Computed values

Task: estimate the r2SCAN+rVV10 result for triclinic Br5Cl3TaTl in P1.
Answer: lowest zone-center optical phonon frequency 22 cm-1 and highest Γ-point phonon frequency including LO–TO splitting 376 cm-1

Q: What does DFT (PBEsol) give for orthorhombic Re3Ru in Imm2?
A: The ρ_max/ρ_min over crystal directions is 1.44, the ρ_ph(300 K) along the most conductive axis is 12.30 uOhm cm and the resistivity of a square wire of width 8 nm at room temperature is 18.8 uOhm cm.

Task: estimate the PET-OMAD, Reuss's bound at 300 K (on a structure that the potential relaxed and DFT didn't) result for rhombohedral Bi2CaNa4 in R3m.
Answer: K_R (300 K, MLIP) 20 GPa

Q: What does DFT (r2SCAN) give for trigonal BeCuP2Sc in P3m1?
A: The calculated band-gap energy is 0.00 eV.